First-principles data

zinc-blende GeC by PET-OMat-S (machine-learned potential) -> enthalpy of mixing ΔH_mix with respect to pure Fd-3m germanium and Fd-3m carbon 366.2 meV atom⁻¹
GeC7 (P-43m) by LAK (remark: doubtful: it includes the strain energy of another functional's geometry) -> enthalpy of mixing ΔH_mix with respect to pure Fd-3m germanium and Fd-3m carbon 773.3 meV atom⁻¹